Computed values

## aqueous reaction of HF with SiF₃–NHSiH₃ (a molecular model of silicon nitride) to cleave the Si–N linkage, 1 M etchant, 4 more waters treated explicitly, associative channel
ωB97M-V/SMD//B3LYP-D4 results
remark: this method missed its lab check; ωB97M-V's Si-N barriers are far below those from measured etch rates
gas-phase electronic contribution to the activation free energy at 25 °C: 85.8 kJ/mol
implicit solvation term in ΔG‡ (25 °C): -29.2 kJ/mol
ΔZPE term of the free-energy barrier ΔG‡ at 25 °C: -8.4 kJ/mol
ΔH‡_thermal (25 °C, excl. ZPE): 0.1 kJ/mol
-TΔS term in the Gibbs free energy barrier at 25 °C: -2.4 kJ/mol

## H-decorated Ti_Si near the interface of a HfO₂/SiO₂ stack on Si₀.₇₅Ge₀.₂₅(001) strained to the Si lattice, 3.2 Å deep in Si₀.₇₅Ge₀.₂₅, from interface 1 at its top (001) face bordering SiO₂
HISS results
remark: one site in one model; not checked against measurements
binding energy with respect to atomic H (positive = exothermic binding), q = -1 → -1: 2.03 eV
H binding energy relative to the gas-phase atom (positive when bound, EF midway between the VBM and CBM of Si₀.₇₅Ge₀.₂₅): 2.03 eV
binding energy with respect to free atomic hydrogen for a Fermi level at the Si₀.₇₅Ge₀.₂₅ conduction-band edge (positive means favourable): 2.03 eV

## the reactant complex of the gas-phase reaction Mo(cyclo[CH2CHCHCHCHCHCH])(CO)2 + Si(OH)(OSiH3)3 → MoH(OSi(OSiH3)3)(cyclo[CH2CHCHCHCHCHCH])(CO)2, singlet; second reactant: a molecular model of a lone silanol; surface modeled: silica
r2SCAN-D4//ωB97X-D3(BJ) results
remark: not checked against measurements
enthalpy relative to the separated reactants at 298 K: -132.1 kJ/mol

## free-standing (1̄11) slab of monoclinic (P21/c) HfO₂ with 6 cation layers, each surface carrying 2 added H₂O per 44 Å²
r2SCAN on r2SCAN+rVV10 geometries results
remark: not checked against measurements
relative energy (references: bulk monoclinic P21/c and free H₂O, 0 K): 50.2 meV per cation

## wurtzite AlN, (Vac_N–Zn_Al) defect complex, charge -1, spin 1/2, about Cs symmetry, nucleus: Al with 4 N at 1.87 to 1.89 Å, 3.05 Å from the atom with the most spin
PBEsol on HSE06 geometries results
quadrupole coupling constant CQ(²⁷Al): 0.70 MHz
Voronoi atomic spin population ρ: 0.008 electrons

## uncoated MgO(100) substrate, ordered monolayer of the amine C10H6F17N (R-NH2 → RNH2*, R = 1H,1H,2H,2H-perfluorodecyl), packing density 3.25 molecules/nm², 2 per supercell
rev-vdW-DF2 results
remark: not checked against measurements
ΔE_rxn per molecule (vs uncoated surface + gas, negative if favourable): -1.29 eV
energy change per unit area on reaction of the gas with the uncoated surface (negative if energy is released): -4.2 eV/nm²

## parallel GaS bilayer at 50% of the interlayer displacement from AbbA BccB to AbbA CaaC stacking, 4 GPa out-of-plane compression, bottom-to-top site notation, anions capitalized
rev-vdW-DF2 results
remark: not checked against measurements
relative energy (enthalpy) with respect to AbbA BccB stacking: 43.55 meV per unit cell
spacing of the atomic planes bounding the van der Waals gap: 2.801 Å

## wurtzite GaN, (Fe_Ga–As_N) defect complex, charge +1, spin 2, about C3v symmetry, nucleus: Ga with 4 N at 1.92 to 1.98 Å, 2.85 Å from the atom with the most spin, mean of 3 alike
HSE06 results
remark: may be spin-contaminated; the sign means little, as η is near 1
⁶⁹Ga quadrupole coupling constant: 14.7 MHz
ηQ: 0.94

## TiAl (P4/mmm), L10 structure, in tension along [100], other stresses relaxed
r²SCAN results
remark: run without spin, though a magnetic state lies lower at the highest stress
true tensile stress σ at ε = 1%: 1.36 GPa
true tensile stress σ at ε = 2.5%: 3.45 GPa
true tensile stress σ at ε = 5%: 6.91 GPa
true tensile stress σ at ε = 7.5%: 10.2 GPa
true tensile stress σ at ε = 10%: 13.0 GPa
true tensile stress σ at ε = 12.5%: 15.4 GPa

## gaseous MnCp(CO)2(CNMe)⁻, doublet, anion of: dicarbonyl(cyclopentadienyl)(methyl isocyanide)manganese
ωB97X-D3(BJ) results
remark: the ion is at best metastable
spin population of each coordinated CO from Hirshfeld analysis: -0.03
Hirshfeld spin population on the methyl isocyanide ligand: 0.62

## wurtzite ZnO (P6₃mc), (N_O–Ag_Zn) defect complex, ground-state structure at each charge state q
DD-r2SCAN results
remark: not checked against measurements
V_rel (q = 0): 8.0 Å³
slope of the defect formation energy versus biaxial strain in the (001) plane (tensile positive) for charge state 0: -100 meV/%
lowest slope of formation energy vs. tensile strain among defect orientations, uniaxial stress along [100], charge 0: -46 meV/%
strain derivative of the defect formation energy for uniaxial stress along [100] (tensile strain positive), charge state 0, maximum over defect orientations: -18 meV/%

## free-standing (111) slab of monoclinic (P21/c) ZrO₂ with 6 cation layers, clean surfaces, 1 Sr substituting for Zr and 1 O vacancy per 49 Å² cell, dopants in the subsurface (second) cation layer
r2SCAN+rVV10 results
remark: not checked against measurements; includes a lasting rearrangement of the host
average bond-vector distortion on doping, cation layer 1 counted from the dopant side: 0.81 Å
average bond-vector distortion on doping, cation layer 2 counted from the dopant side: 0.45 Å
average bond-vector distortion on doping, cation layer 3 counted from the dopant side: 0.16 Å
average bond-vector distortion on doping, cation layer 4 counted from the dopant side: 0.09 Å
average bond-vector distortion on doping, cation layer 5 counted from the dopant side: 0.04 Å
average bond-vector distortion on doping, cation layer 6 counted from the dopant side: 0.02 Å

## cation-codoped polar orthorhombic HfO₂ containing Y (6.25% of cation sites) and Mo (3.12% of cation sites), zero stress, one Hf₂₉Y₂MoO₆₄ SQS supercell, best unconstrained minimum-energy path found for switching 32 f.u.
HSE06 on r2SCAN+rVV10 geometries results
calculated energy band gap (at the transition state): 3.68 eV

## indium zinc oxide (amorphous, 1 In per 2 Zn), O atom (bonded to 2 In and 2 Zn; 2.68 Å from the defect) at interstitial H (charge -1; as H on metal; nearest metals Zn at 1.7 Å, Zn at 1.8 Å, In at 2.9 Å, Zn at 3.0 Å and Zn at 3.2 Å)
HSE06 on r2SCAN geometries results
remark: such values missed their lab check; a learned potential made the glass; usually not the lowest form at this charge
¹⁷O C_Q: 2.40 MHz

## Σ13 (431)[-111] symmetric tilt grain boundary in bcc Mo, pulled perpendicular to the grain boundary at fixed cross-section and 0 K, 40-site bicrystal cell, 2.7 Å across at minimum, grains 13 Å thick, energy cutoff of 450 eV
RPBE results
remark: not checked against measurements; usually a few % past an instability
ideal tensile strength σ_max (peak normal stress): 26.5 GPa

## orthorhombic ZrSi₂ (Cmcm), niobium hopping between interstitial positions, with b the longest axis and c the shortest
PBEsol on r2SCAN geometries results
remark: not checked against measurements
diffusion barrier along [100]: 1.71 eV
Em in the (010) plane: 1.82 eV
upper-bound activation energy for migration in three dimensions: 4.35 eV
formation energy of the highest transition state for Nb migration, referenced to bulk Nb: 4.45 eV